First-principles data

When AlCuNi4P [P4/mmm, No. 123] is calculated with DFT (PBEsol), the ΔHf is -0.50 eV per atom.
When TiPtIn [P63/mmc] is calculated with DFT (PBEsol), the ΔHf is -0.60 eV per atom.
We ran DFT (r2SCAN) on Hf3N6Ta2Zr [C2, No. 5] and found that its ΔHf is -1.60 eV per atom.
When In2Lu2S [R-3m, No. 166] is calculated with DFT (r2SCAN), the ΔHf is -1.00 eV per atom.
We ran DFT (PBEsol) on Rh9TiZr2 [P-3m1, No. 164] and found that its ΔHf is -0.67 eV per atom.
When LaBiO2S [P21/m] is calculated with DFT (LDA), the ΔHf is -2.13 eV per atom.
We ran hybrid DFT (HSE06) on HfNb2O8Sr [C2/m, No. 12] and found that its ΔHf is -3.04 eV per atom.
We ran vdW-DF2 on GaIr2Zr [P4/mmm, No. 123] and found that its ΔHf is -0.65 eV per atom.
When ordered Mg0.8Zn0.2Se [I4/m, No. 87] is calculated with SevenNet-l3i5 (machine-learned potential), the ΔHf is -1.05 eV per atom.
When AlLuO6W [P312, No. 149] is calculated with mBEEF, the ΔHf is -3.04 eV per atom.
When GeO6Y2Zn [R-3, No. 148] is calculated with DFT (r2SCAN), the ΔHf is -2.79 eV per atom.
When ZrTiCo6Al4 [I4/mmm] is calculated with DFT (r2SCAN), the ΔHf is -0.44 eV per atom.
We ran MACE-MPA-0 (machine-learned potential) on AlCaSr2 [P4/mmm, No. 123] and found that its ΔHf is -0.05 eV per atom.
When Cu2Se4ZnZr [I-4, No. 82] is calculated with DFT (PBEsol), the ΔHf is -0.59 eV per atom.
When AsCl2IZn3 [Pm, No. 6] is calculated with MACE-MPA-0+D3(BJ) (machine-learned potential), the ΔHf is -0.76 eV per atom.
We ran DFT (PBEsol) on GaNi2Ti2 [Cmmm, No. 65] and found that its ΔHf is -0.47 eV per atom.